Computed values

With WC, we obtain for BaSr3Pd (space group I4mm) a formation energy of -0.28 eV/atom.
Calculations on HfPdRuGa (space group F-43m) with SCAN yield a theoretical energy gap of 0.00 eV.
Calculations on Hg3S2Se (space group R3m) with PET-OMat-S (machine-learned potential) yield an incompressibility of 45 GPa.
With RPA@r2SCAN, we obtain for half-Heusler VCoGe (remark: doubtful: it includes the strain energy of another functional's geometry) a formation energy of -0.35 eV/atom.
With DFT-PBEsol, we obtain for niobium(IV) oxide (NbO2) (space group I4_1/a) a formation energy of -2.65 eV/atom. Measurements on NbO2 (α, I41/a) find a formation enthalpy of -796.22 kJ/mol (298 K).
With v2-sregTM, we obtain for VIr4Fe3 (space group I4/mmm) (remark: not the ground state) a theoretical energy gap of 0.00 eV.
With PBEsol+DMFT, we obtain for MgLa2NiIn (space group P4/mmm) a largest persistent d-electron local moment in the paramagnet of 0.030 Bohr magnetons, a max. d-shell μ_inst of 0.948 Bohr magnetons and a mass enhancement factor of 1.018.
With SG4, we obtain for ordered Nb3As0.75P0.25 (space group Fm-3) (on the lattice of V12As3P) a theoretical energy gap of 0.00 eV.